{"compound": "WCrPN", "space_group": "P3m1, No. 156", "method": "r2SCAN", "remark": "doubtful: it includes the strain energy of another functional's geometry", "mixing energy relative to WCrN2 and WCrP2 in the P3m1 structure [meV atom⁻¹]": 164.7}